DFT results

Q: What does DFT-r2SCAN give for ScFe₆Ge₄ in R3̄m?
A: The orbital-resolved DOS at E_F for Sc 3d (eV⁻¹ per Sc atom) is 0.44, the orbital-resolved DOS at E_F for Fe 3d (eV⁻¹ per Fe atom) is 0.29, the orbital-resolved DOS at E_F for Ge 4s (eV⁻¹ per Ge atom) is 0.018 and the orbital-resolved DOS at E_F for Ge 4p (eV⁻¹ per Ge atom) is 0.12.